Computed values

According to r²SCAN, AlAu5Ca (space group I-4m2) has a σ_abs/V for a small spherical nanoparticle in water at λ = 400–700 nm of 22 μm²/μm³ and a σ_abs/V for a small spherical nanoparticle in water at λ = 700–1350 nm of 4.3 μm²/μm³. According to r²SCAN, BaBe2O4Zn (space group P-62c) has a formation enthalpy of -2.58 eV atom⁻¹. According to r²SCAN, AuGa2Y2 (space group C2/m) has a formation enthalpy of -0.84 eV atom⁻¹. According to r²SCAN, Cr3S8Sn (space group R-3m) has a d_NN(Cr–S) of 2.37 Å and a d_NN(Sn–S) of 2.55 Å. At the HSE06 level, Cs2F6GaNa (space group R-3m) shows a calculated minimum direct band gap of 8.66 eV and a calculated electronic band gap E_g with SOC included of 8.61 eV. At the r²SCAN+rVV10 level, C2F4 (space group P21/c) shows an electric field gradient V_zz at C of 4.88 ×10²¹ V/m² and a (V_xx − V_yy)/V_zz at the C site of 0.93. According to r²SCAN, Ga2Ir3Mg (space group P4/mmm) has a bulk modulus K of 209 GPa. According to r²SCAN + spin-orbit coupling, Mo2SeTe3 (space group P3m1) has a SOC-induced valence-band spin splitting of 0.00 meV and a spin-orbit-induced spin splitting in the conduction band of 28 meV. According to r²SCAN+U, BaMoO8P2 (space group P-1) has a C44 of 42.8 GPa, a C55 of 36.5 GPa, a C66 of 38.4 GPa, a C14 of 1.9 GPa, a C15 of 19.7 GPa and a C16 of -21.9 GPa. According to r²SCAN+U, K2NaNpO4 (space group P2/m) has an average Bader volume per K atom of 18.9 Å³, an average Bader volume per Na atom of 8.4 Å³, an average Bader volume per Np atom of 15.8 Å³ and an average Bader volume per O atom of 16.5 Å³. According to r²SCAN, Fe2Ga4Zr3 (space group C2/m) has a C44 of 72.6 GPa, a C55 of 44.1 GPa, a C66 of 95.5 GPa, a C15 of -12.6 GPa, a C25 of 18.3 GPa and a C35 of -32.4 GPa. At the r²SCAN level, Ag5Ga6Zn (space group C2/m) shows a density of states at the Fermi energy of 0.31 per eV per atom. At the HSE06 level, Tl2ZnVF6 (space group Fm-3m) shows a max abs(m) in V atomic spheres of 2.30 μB. At the r²SCAN level, Ca3P2Pd4Sn2 (space group P-3m1) shows an average Bader volume per Ca atom of 12.9 Å³, an average Bader volume per Pd atom of 23.0 Å³, an average Bader volume per Sn atom of 23.6 Å³ and an average Bader volume per P atom of 23.0 Å³. At the r²SCAN level, BiRhTi (space group F-43m) shows a bulk modulus K of 138 GPa. According to r²SCAN+rVV10, C20H10F8O4 (space group P-1) has an average Bader volume per C atom of 8.9 Å³, an average Bader volume per H atom of 5.6 Å³, an average Bader volume per O atom of 15.4 Å³ and an average Bader volume per F atom of 15.6 Å³. At the r²SCAN level, BaO7Ti2Zn2 (space group Imm2) shows an E(VB) − E(VB−1) of 0.50 eV. At the r²SCAN level, AgO6RuSr2 (space group R3) shows a C11 of 167 GPa, a C12 of 105 GPa, a C13 of 64.5 GPa, a C33 of 134 GPa, a C44 of 26.6 GPa and a C14 of 4.7 GPa. At the r²SCAN+rVV10 level, CuNaPuSe2Te (space group P21/m) shows a magnitude of the Pu spin magnetic moment with spin-orbit coupling of 4.21 μB and a net spin magnetisation including spin-orbit coupling of 4.13 μB per formula unit. At the r²SCAN level, LaAg2GaSn (space group P4/nmm) shows an electric field gradient V_zz at La of 5.15 ×10²¹ V/m², a (V_xx − V_yy)/V_zz at the La site of 0.00, a magnitude of the La quadrupole coupling constant of 25.6 MHz, a highest zero-field quadrupole resonance frequency of the La nuclei of 5.49 MHz, an electric field gradient V_zz at Ga of -4.99 ×10²¹ V/m² and a (V_xx − V_yy)/V_zz at the Ga site of 0.00. At the r²SCAN level, Ba2MgGe2O7 (space group P-421m) shows an electric field gradient V_zz at Ba of -8.90 ×10²¹ V/m², a (V_xx − V_yy)/V_zz at the Ba site of 0.54, a magnitude of the Ba quadrupole coupling constant of 50.8 MHz, a highest zero-field quadrupole resonance frequency of the Ba nuclei of 26.6 MHz, an electric field gradient V_zz at Mg of 1.59 ×10²¹ V/m² and a (V_xx − V_yy)/V_zz at the Mg site of 0.00. According to r²SCAN shifted to the HSE06 gap + spin-orbit coupling, CsLiMgPo2 (space group I-4m2) has a n_o(589 nm) of 2.75 and a refractive index along the c axis at 589 nm of 2.71. At the r²SCAN+rVV10 level, AsKSe2 (space group Cc) shows a formation enthalpy of -0.71 eV atom⁻¹. At the r²SCAN+U level, BFe2GaO5 (space group Pbam) shows a dE_g/dP of 15.8 meV/GPa, a calculated band-gap deformation potential dE_g/d ln V of -2.75 eV, a calculated a_V (lowest direct gap) of 2.87 eV, a slope of ln(magnetic moment) vs. ln(volume) of 0.03 and a bulk modulus of 175 GPa.